DFT results

BaPt3(10-10) slab (space group No. 166), 7.9 Å film by PBEsol -> γ_surf 1.60 J/m2
Ca2Ag6Zn(0001) slab (space group No. 164), 12.1 Å film by MGGAC (remark: doubtful) -> electronic density of states near the Fermi level (within about 0.2 eV) 0.286 states/eV per atom
RbMgIrCl6(11-20) slab (space group No. 149), 6.3 Å film by PBEsol -> γ_surf 0.38 J/m2
Sc2AsPO6 (space group R3m) by rSCAN -> ΔH_mix relative to ScAsO3 (R3m) and ScPO3 (R3m) 4.111 meV atom⁻¹
La2AuP2O(1 1 0) slab (space group No. 12), 4.0 Å film by HSE06 -> ionization potential (IP) 4.46 eV
BaMnP2S8(10-10) slab (space group No. 147), 10.0 Å film by PBEsol -> maximum atom-resolved spin moment 2.416 μ_B
PdAl2 (space group No. 225), titanium replacing aluminum (Ti(Al)), 1 in 32 by r2SCAN -> a-axis length 5.908 Å, avg. dopant–NN distance (4 neighbors) 2.547 Å, volume change per atom 0.312 %
Sr3Mg2Zn7(1 0 0) slab (space group No. 12), 14.0 Å film by HSEsol -> calculated band-gap energy 0.00 eV
BaAu2ZnIn(1 0 0) slab (space group No. 119), 6.7 Å film by vdW-DF-cx (remark: doubtful: it includes the strain energy of another functional's geometry) -> γ_surf 1.03 J/m2
MgScZrIr (space group No. 216), titanium replacing scandium (Ti(Sc)), 12.5% Ti by r2SCAN -> a-axis length 6.681 Å, avg. dopant–NN distance (8 neighbors) 2.816 Å, volume change per atom -0.814 %
WAlO4(1 1 0) slab (space group No. 12), 14.5 Å film by HSE03 -> electron affinity 4.27 eV
V3Mo3Sn2 (space group R32) by r2SCAN+SOC -> electronic density of states near the Fermi level (within about 0.4 eV) 0.534 states/eV per atom
YInGaN3, thin (100)-oriented layer, about 11 Å thick (on the ordered crystal's own axes), with Sb for the outermost N by r2SCAN -> ionization potential (IP) 4.37 eV
LiBa2PtO6 (space group No. 225), neutral barium vacancy (V(Ba)), 40-atom cell by WC -> electronic density of states near the Fermi level (within about 0.4 eV) 0.798 states/eV per atom
Ti8Ta2Al4C5Cl (space group No. 6), close pair by PBEsol (remark: doubtful) -> pair binding energy (negative = bound) 0.310 eV
NaTaN2 (space group No. 122) by r2SCAN+D3(BJ)-ATM -> E_f -1.10 eV atom⁻¹
Fe6CoPt (space group I4/mmm), Al substituting for Pt, 1 in 4 by PBEsol -> a-axis length 5.726 Å, lattice constant c 5.718 Å, avg. dopant–NN distance (8 neighbors) 2.453 Å, volume change per atom -1.263 %
Ru3CoAl4 (space group No. 123), gallium replacing cobalt (Ga(Co)), 1 in 4 by PBEsol -> electronic density of states near the Fermi level (within about 0.4 eV) 0.643 states/eV per atom
Mg4In4Sn (space group No. 139) by MACE-MPA-0 (machine-learned potential) -> elastic stiffness coefficient c44 9.18 GPa, isotropic Poisson ratio (VRH) 0.400, longitudinal sound velocity vl (polycrystalline) 3.142 km/s, transverse elastic wave velocity in the polycrystal 1.282 km/s, Debye characteristic temperature from elastic data 148.9 K
B19 MoPt by r2SCAN -> V/N 15.2 Å3/atom
VIr3 (space group Pm-3m), Au substituting for V, 1 in 8 by r2SCAN+rVV10 -> electronic density of states near the Fermi level (within about 0.4 eV) 0.649 states/eV per atom
CuGaOS(0 0 1) slab (space group No. 14), 8.8 Å film by LDA (remark: doubtful: it includes the strain energy of another functional's geometry) -> γ_surf 0.83 J/m2
TiV3O6 (space group No. 146) by SevenNet-l3i5 (machine-learned potential) -> K0 163 GPa
Sc2ZrAl5(1 0 0) slab (space group No. 139), 10.2 Å film by r2SCAN+D3(BJ)-ATM+SOC (remark: doubtful: it includes the strain energy of another functional's geometry) -> γ_surf 1.59 J/m2